WMoS4 (Pmma), at 2 GPa by GFN1-xTB (tight binding) -> average electron effective mass 1.15 mₑ
SnGeO₃ (C2/m) by rev-vdW-DF2 -> average electron effective mass 0.42 mₑ
GaB3N2P2 (Pmm2) by rVV10 -> average electron effective mass 0.51 mₑ
Zn₇S₆Se (Imm2), (001) plane strained biaxially by -1.5% by DFT (r2SCAN) -> average electron effective mass 0.19 mₑ
GaBiO4 (P3121), +3% biaxial strain in the (0001) plane, other dimensions held by DFT (r2SCAN) -> average electron effective mass 0.47 mₑ
Zr₂CoAuSn₂ (R3m) by DFT (PBEsol) -> average electron effective mass 1.16 mₑ
Pb₄HgSeTe₄ (R3m) by DFT (PBE) -> average electron effective mass 0.25 mₑ
Y₂Al₂BN₅ (R3m) by DFT (PBE) -> average electron effective mass 0.22 mₑ
LiBi₂NbO₆ (Pm), (010) plane strained biaxially by +3% by DFT (PBE) (remark: doubtful) -> average electron effective mass 1.02 mₑ
Sn₂SO₃ (R3̄m) by DFT (PBEsol) -> average electron effective mass 0.29 mₑ
K₅CsS₆ (Amm2) by DFT (r2SCAN) -> average electron effective mass 0.54 mₑ
SnSi₂ (Imm2) by DFT (r2SCAN) (remark: doubtful: the k-points may have missed a band edge, or a crossing of bands) -> average electron effective mass 0.24 mₑ
Mg2InGa3O8 (R-3m) by DFT (r2SCAN) -> average electron effective mass 0.29 mₑ
TiGeO4 (Pmmm), +1% uniaxial strain along [100] by DFT (PBE) -> average electron effective mass 0.45 mₑ
BaCaTiSnO₆ (I4̄) by DFT (PBE) -> average electron effective mass 0.66 mₑ
ordered Ga₀.₅Al₀.₅Sb₀.₂₅P₀.₂₅As₀.₅ (Aem2), (010) biaxial strain, ε∥ = -4.5%, ε⊥ = 0 by DFT (PBEsol) -> average electron effective mass 0.19 mₑ
Hf₂ZrSiO₈ (Amm2) by DFT (PBEsol) -> average electron effective mass 1.14 mₑ
KLaAl₂As₂ (Pm) by DFT (PBE) (remark: doubtful: the gap is so narrow that the bands may be inverted) -> average electron effective mass 0.24 mₑ
ordered WSe₁.₂₅Te₀.₇₅ (P3m1) by PBE+D3(BJ) -> average electron effective mass 0.45 mₑ
ordered Sn₀.₅Si₀.₅C (P3m1) by RPBE -> average electron effective mass 0.41 mₑ
Mg3Al2N4 (C2/c), +3% biaxial strain in the (100) plane by DFT (LDA) -> average electron effective mass 0.25 mₑ
ZnPb₂O₃, 2D sheet, fixed ZnSn₂O₃ cell by DFT (LDA) -> average electron effective mass 0.47 mₑ
Ba₂BiTaO₆ (Pmm2), under uniaxial strain of +3% in the [001] direction by AM05 (remark: doubtful) -> average electron effective mass 1.07 mₑ
natrite (Na₂CO₃) by DFT (PBE) -> average electron effective mass 0.61 mₑ
Ga2GeSiO7 (Cm) by optB88-vdW -> average electron effective mass 0.33 mₑ
TiSi₃O₈ (C2/m), fixed GeSi₃O₈ cell by DFT (LDA) -> average electron effective mass 2.16 mₑ
SnPtS₂Se₂, 2D sheet, in-plane εxx = εyy = +2.4% by GLLB-SC (remark: doubtful) -> average electron effective mass 0.56 mₑ
CsRbPtI₆ (F4̄3m), (111) plane strained biaxially by -1.6% by DFT (r2SCAN) -> average electron effective mass 0.36 mₑ
InAlN2 (P-6m2), at 4 GPa by DFT (r2SCAN) -> average electron effective mass 0.17 mₑ
PbTi2SiO8 (P3m1), at 1 GPa by DFT (r2SCAN) -> average electron effective mass 0.81 mₑ
ordered Mg₀.₅Cd₀.₅WO₄ (P2), under uniaxial strain of +1.2% in the [001] direction by DFT (r2SCAN) (remark: doubtful) -> average electron effective mass 3.08 mₑ
Cu₃TeS₃Cl (R3m) by LAK -> average electron effective mass 0.41 mₑ